Computed values

With HSE06, we obtain for PtGe2 in P21/c (remark: doubtful: it includes the strain energy of another functional's geometry) an energy of formation of -0.39 eV/atom. With r²SCAN, we obtain for Ti substituting for Nb (14-fold site) in Nb8N in P42/mnm (1 in 32) a lattice constant a of 9.602 Å, a lattice constant c of 3.254 Å, a mean distance from the doped site to its nearest neighbour of 2.002 Å and a change in volume per atom of -0.304 %. With r²SCAN, we obtain for a Mo substitutional on Fe (site 1 of 4) in Fe4Co4PtNi in P4mm (substituted fraction x = 1/16) a density of states within about 0.4 eV of the Fermi level of 0.509 states/eV per atom, a spin polarisation near the Fermi level of -33.74 % and a largest spin moment on one atom of 3.144 μB. With PBEsol, we obtain for B1 ScN a density of states within about 0.4 eV of the Fermi level of 0.042 states/eV per atom. With r²SCAN, we obtain for F substituting for S (next to 3 Cd and 3 Pb) in Pb2Cd2SnS5 in R-3m (1 in 20) a calculated gap between filled and empty levels of 0.000 eV. With rMGGAC, we obtain for the (110) RuPtP surface in F-43m (film 7.8 angstroms in thickness) a density of states within about 0.2 eV of the Fermi level of 0.481 states/eV per atom. Calculations on an As substitutional on O in Li2O in Pnma (substituted fraction x = 1/16) with HSE06 yield a lattice constant a of 5.208 Å, a lattice constant b of 3.152 Å, a lattice constant c of 6.047 Å, a mean distance from the doped site to its 7 nearest neighbours of 2.397 Å and a change in volume per atom of 9.750 %. With HSE06, we obtain for AgCuCdSiTe4 in I-4 an energy of formation of -0.30 eV/atom. Calculations on the (110) Ag2PdSnF8 surface in P-1 (film 7.5 angstroms in thickness) with HSEsol yield a calculated smallest direct gap of 3.037 eV. Calculations on the (001) Zr6NO2 surface in Pnnm (film 4.9 angstroms in thickness) with PBEsol yield a density of states within about 0.2 eV of the Fermi level of 0.654 states/eV per atom. Calculations on a neutral Ni vacancy in Ni2AuZn in P4/mmm (32-site supercell) with PBEsol yield a mean outward shift of the defect site's first shell of neighbours of -0.012 Å and a largest shift of a host atom of 0.085 Å. With HSE06, we obtain for a neutral Ge vacancy in La5Ge2Te in Fmmm (pure-element reservoirs, 32-atom supercell) (remark: doubtful: it includes the strain energy of another functional's geometry) a defect formation energy of 2.46 eV. With r²SCAN, we obtain for a neutral Sb-on-Sc antisite defect in ScAg2Sb in P4/mmm (32-site supercell) a density of states within about 0.4 eV of the Fermi level of 0.299 states/eV per atom. With HSE06, we obtain for a (11-20) surface slab of Mg2InN (film thickness ~8 Å, plane indexed on the ordered lattice, Tl replacing the outermost In atoms) a work function of 3.60 eV. With HSE06, we obtain for the (10-10) Pd3Ni3Ge2Si surface in P-62m (film 10.7 angstroms in thickness) (remark: doubtful: it includes the strain energy of another functional's geometry) a surface energy of 1.62 J/m2. With r²SCAN, we obtain for Ge5Si in P-1 a lattice constant a of 3.980 Å, a lattice constant b of 6.899 Å and a lattice constant c of 10.52 Å. With HSE06, we obtain for Si6GeSn5 in Cm a density of states within about 0.4 eV of the Fermi level of 0.062 states/eV per atom. Calculations on a Co substitutional on Hf (4-fold site) in Hf3Ge2 in P4/mbm (substituted fraction x = 1/18) with HSE06 yield a substitution energy of 0.99 eV. Calculations on a Rh substitutional on Si in β-Si3N4 (substituted fraction x = 1/18) with HISS yield a calculated gap between filled and empty levels of 2.400 eV, a net spin moment of the cell of 1 μB and a largest spin moment on one atom of 0.465 μB. Calculations on Pt5Se8Te2 in P-3m1 with r2SCAN+D3(BJ) yield a lattice constant a of 3.800 Å. Calculations on KAg2PSe4 in I-42m with HSE06 yield an energy of formation of -0.49 eV/atom. With r²SCAN, we obtain for a neutral Zr vacancy in Zr4Ni7Ge6 in Im-3m (34-atom cell, from the pure elements) a defect formation energy of 2.90 eV. Calculations on a Cd substitutional on In (site 1 of 3) in Sr5In3 in Fmmm (substituted fraction x = 1/12) with r²SCAN yield a density of states within about 0.4 eV of the Fermi level of 1.000 states/eV per atom. When bulk Mn3Ga (tetragonal DO22, I4/mmm) is measured, the band gap is 0 eV (a metal, no gap). Calculations on the (10-10) Mn3Ga surface in P63/mmc (film 8.8 angstroms in thickness) with HSE06 (remark: not the ground state) yield a calculated band gap of 0.00 eV.